Calculated properties

1. V_O with added H near the a-La$_{2}$O$_{3}$/a-SiO$_{2}$ interface, depth in a-La$_{2}$O$_{3}$ = 3.1 Å, relative to interface 1: DFT (r2SCAN) (remark: one site in one model; the passivant doesn't stay bonded at the defect; includes a wider rearrangement of the stack; the same calculation in HSE06 missed its lab check) transition level above valence band of amorphous La2O3 (+3/+1) 2.30 eV
2. interstitial H atom in the vicinity of the a-La$_{2}$O$_{3}$/a-HfO$_{2}$ interface, within amorphous La$_{2}$O$_{3}$, 0.7 Å off interface 1, attached to 1 O in charge state q = +1, to 1 Hf and 2 La in charge state q = -1: hybrid DFT (HSE06) (remark: one site in one model; not converged with the cell's size; its depth differs with its charge; this method missed its lab check) transition level above valence band of amorphous La2O3 (+1/-1) 2.87 eV, transition level below conduction band of amorphous La2O3 (+1/-1) 1.85 eV, transition level above valence band of amorphous HfO2 (+1/-1) 3.55 eV, transition level below conduction band of amorphous HfO2 (+1/-1) 2.00 eV